First-principles data

- InB5N4As2 [Cm], neutral B vacancy (site 2 of 5), 36-atom cell, from the pure elements: PET-OMat-S (machine-learned potential) formation energy -0.9 eV
- CuSbSe [Pnma, #62], neutral antisite Sb on the Se sublattice (Sb_Se), 24-atom cell, chemical potentials of the pure elements: DFT-PBEsol formation energy 0.9 eV
- TaNbSi2P2 [P4mm], neutral Ta vacancy, 24-atom cell, from the pure elements: PET-MAD-S 1.6 (machine-learned potential) formation energy 4.1 eV
- IrWO5 [Amm2, #38], neutral antisite W on the Ir sublattice (W_Ir), 28-atom cell, chemical potentials of the pure elements: DFT-PBEsol formation energy -5.2 eV
- Ge5Si11 [P3m1, #156], neutral Ge-site vacancy (V_Ge) (site 2 of 5), 64-atom supercell, Si-rich conditions: rMS-RPBEl (remark: doubtful: it includes the strain energy of another functional's geometry) formation energy 2.8 eV
- BaAg2GeSeTe3 [P1, #1], neutral Ag-site vacancy (V_Ag) (site 1 of 2), 32-atom cell, chemical potentials of the pure elements: MS0 (remark: doubtful: it includes the strain energy of another functional's geometry) formation energy 0.3 eV
- Mg2Sc2Ag3Zn [P-4m2, #115], neutral antisite Ag on the Mg sublattice (Ag_Mg), 32-atom cell, chemical potentials of the pure elements: DFT-PBEsol formation energy 0.4 eV
- Rb2KAs [P63/mmc, #194], neutral As-site vacancy (V_As), 32-atom cell, chemical potentials of the pure elements: DFT-PBEsol formation energy 2.2 eV
- SrMg6Au4 [P-6m2, #187], neutral antisite Mg on the Au sublattice (Mg_Au) (9-fold site), 33-atom cell, chemical potentials of the pure elements: vdW-DF3-opt2 (remark: doubtful: it includes the strain energy of another functional's geometry) formation energy 2.5 eV
- MnHgC4N4S4 [P1, #1], neutral N-site vacancy (V_N), 28-atom cell, chemical potentials of the pure elements: DFT-PBEsol (remark: doubtful: it relaxed to a cell whose proportions differ from the given one's by over 8%) formation energy 1.9 eV
- Pt5S4Se6 [P3m1, #156], neutral Li in an interstitial position (Li_i), 60-atom cell, chemical potentials of the pure elements: PET-MAD-S 1.6+D3(BJ) (machine-learned potential) formation energy -1.7 eV
- InAl3As2Sb2 [P-4m2, #115], neutral As-site vacancy (V_As), 32-atom cell, chemical potentials of the pure elements: r2SCAN+SOC (remark: doubtful: it includes the strain energy of another functional's geometry) formation energy 3.5 eV